Calculated properties

CaCO3 (calcium carbonate) [Pna21, No. 33] by HSE06 → calculated lowest direct bandgap 7.08 eV